Calculated properties

HSE06 on r²SCAN geometries run on glassy Ga₂O₃, O atom (bonded to 3 Ga; 3.84 Å from the defect) at interstitial H (charge +1; as a hydroxyl; nearest metals Ga at 2.4 Å, Ga at 2.4 Å, Ga at 2.8 Å, Ga at 3.0 Å and Ga at 3.3 Å) (remark: such values missed their lab check; a learned potential made the glass) finished: oxygen-17 quadrupolar coupling C_Q = 5.79 MHz
DFT-r2SCAN run on amorphous InGaZnO4 (cooled at 3 K/ps), O atom (bonded to 1 In and 2 Ga; to 2 Ga and 1 Zn without the defect; 2.04 Å from the defect) at an O vacancy (charge +2; the missing O was bonded to 2 Ga and 2 Zn; nearest metals Ga at 2.1 Å, Zn at 2.2 Å, Zn at 2.3 Å, Ga at 2.4 Å and In at 3.4 Å) (remark: such values missed their lab check; a learned potential made the glass; the sign means little, as η is near 1) finished: oxygen-17 quadrupolar coupling C_Q = 3.91 MHz, asymmetry ηQ of the quadrupole coupling tensor = 0.97
LAK on r²SCAN geometries run on amorphous In-Ga-O with In:Ga = 2:1, O atom (bonded to 1 In and 2 Ga; 3.84 Å from the defect) at interstitial H (charge +1; as a hydroxyl; nearest metals In at 2.5 Å, In at 2.6 Å, In at 2.8 Å, Ga at 2.9 Å and In at 3.0 Å) (remark: such values missed their lab check; a learned potential made the glass; includes a lasting rearrangement of the glass) finished: oxygen-17 quadrupolar coupling C_Q = 4.66 MHz
LAK on r²SCAN geometries run on a-In–Ga–Zn–O with cation ratio In:Ga:Zn = 1:3:6, O atom (bonded to 1 Ga and 2 Zn; 3.29 Å from the defect) at an O vacancy holding one H (charge +1; as H on metal; the missing O was bonded to 4 Zn; nearest metals Zn at 2.0 Å, Zn at 2.0 Å, Zn at 2.9 Å, Zn at 2.9 Å and Zn at 3.3 Å) (remark: such values missed their lab check; a learned potential made the glass) finished: oxygen-17 quadrupolar coupling C_Q = 3.02 MHz
LAK on r²SCAN geometries run on amorphous In-Zn-O with In:Zn = 5:1, O atom (bonded to 4 In; 3.92 Å from the defect) at an O vacancy holding two H (charge +2; as one H on metal and a hydroxyl; the missing O was bonded to 2 In and 1 Zn; nearest metals Zn at 1.9 Å, In at 2.3 Å, In at 2.5 Å, Zn at 2.7 Å and In at 3.4 Å) (remark: such values missed their lab check; a learned potential made the glass) finished: oxygen-17 quadrupolar coupling C_Q = -1.75 MHz
LAK on r²SCAN geometries run on amorphous In-Ga-O with In:Ga = 1:5, O atom (bonded to 1 In and 2 Ga; 3.62 Å from the defect) at an O vacancy holding two H (charge 0; as two H on metals; the missing O was bonded to 3 Ga; nearest metals Ga at 1.9 Å, Ga at 1.9 Å, Ga at 2.1 Å, Ga at 3.1 Å and Ga at 3.6 Å) (remark: such values missed their lab check; a learned potential made the glass) finished: oxygen-17 quadrupolar coupling C_Q = 5.85 MHz
LAK on r²SCAN geometries run on amorphous Ga-Zn-O with Ga:Zn = 1:1, O atom (bonded to 1 Ga and 3 Zn at 1.81 to 2.28 Å), non-defective cell, melt-quench realization 6 (remark: such values missed their lab check; a learned potential made the glass; the sign means little, as η is near 1) finished: oxygen-17 quadrupolar coupling C_Q = -4.03 MHz
LAK on r²SCAN geometries run on amorphous In-Ga-Zn oxide (In:Ga:Zn = 3:1:1), O atom (bonded to 1 In, 1 Ga and 1 Zn; 3.80 Å from the defect) at an O vacancy holding one H (charge +1; as H on metal; the missing O was bonded to 2 In and 1 Ga; nearest metals Ga at 1.8 Å, In at 2.1 Å, In at 2.6 Å, In at 3.2 Å and In at 3.7 Å) (remark: such values missed their lab check; a learned potential made the glass; the sign means little, as η is near 1) finished: oxygen-17 quadrupolar coupling C_Q = 4.80 MHz